* C diffusion along the coincidence interface of Rh(111) with bcc Ta(110), matched at 6:5 surface cells, rotated by 19.5°, Ta strained by -0.4% and -2.4%: GGA-PBEsol (remark: the same calculation in r2SCAN missed its lab check; an idealized interface; metastable, as the host can rebuild around the defect; the defect probably lies lower away from the interface) segregation energy relative to the most stable site in bulk Rh (negative = favourable) -0.84 eV
* Mo at the grain boundary of a Σ7 (321)[-111] symmetric tilt bicrystal of fcc Rh, 1.23 solute atoms per nm²: RPBE (remark: the same calculation in r2SCAN missed its lab check; the solute's site lies off the boundary plane) segregation energy at the most favorable segregation site, referenced to the lowest-energy bulk Rh site (negative means segregation is favorable) -0.02 eV
* Re diffusion along the Rh(111)/Ti-terminated TiN(111) coincidence interface, matched at 16:13 surface cells, rotated by 13.9°, TiN strained by -0.4% and -0.4%: GGA-PBEsol (remark: the same calculation in r2SCAN missed its lab check; an idealized interface; metastable, as the host can rebuild around the defect; not relaxed in its magnetic state) segregation energy relative to the most stable site in bulk Rh (negative = favourable) 0.18 eV
* H diffusion along the coincidence interface of Rh(111) with β-Si3N4(0001), matched at 25:3 surface cells, rotated by 30°, Si3N4 strained by 2% and 2%: RPBE (remark: the same calculation in r2SCAN missed its lab check; an idealized interface) segregation energy relative to the most stable site in bulk Rh (negative = favourable) -0.76 eV
* F diffusion along the coincidence interface of Rh(111) with two sheets of graphene, matched at 13:16 surface cells, rotated by 13.9°, graphene strained by -1.6% and -1.6%: rev-vdW-DF2 (remark: the same calculation in r2SCAN missed its lab check; an idealized interface) segregation energy relative to the most stable site in bulk Rh (negative = favourable) -3.06 eV
* Cu diffusion along the coincidence interface of Rh(111) with O-terminated α-quartz SiO2(0001), matched at 13:4 surface cells, rotated by 13.9°, SiO2 strained by -1.5% and -1.5%: RPBE (remark: the same calculation in r2SCAN missed its lab check; an idealized interface) segregation energy relative to the most stable site in bulk Rh (negative = favourable) -0.63 eV
* carbon interfacial diffusion at the coincidence-lattice interface of Rh(111) against Ta-terminated WC-type TaN(0001), matched at 16:13 surface cells, rotated by 13.9°, TaN strained by 1.5% and 1.5%: GGA-PBEsol (remark: the same calculation in r2SCAN missed its lab check; an idealized interface; metastable, as the host can rebuild around the defect) segregation energy relative to the most stable site in bulk Rh (negative = favourable) -0.71 eV
* P diffusion along the coincidence interface of Rh(111) with Al-terminated α-Al2O3(0001), matched at 3:1 surface cells, rotated by 30°, Al2O3 strained by -2.2% and -2.2%: r²SCAN (remark: this method missed its lab check; an idealized interface; the cell's two interfaces act on each other across the thin layer) segregation energy relative to the most stable site in bulk Rh (negative = favourable) -0.85 eV